Calculated properties

* Ta at the coincidence interface of Ir(111) with bcc Ta(110), substituting on the most open Ir site, one solute atom per 0.77 nm², matched at 6:5 surface cells, rotated by 19.5°, Ta strained by 0.8% and -1.3%: DFT-r2SCAN (remark: not checked against measurements; an idealized interface, with no sites tried inside the Ta) energy change on moving the solute from a substitutional site in bulk Ir to the segregation site 1.29 eV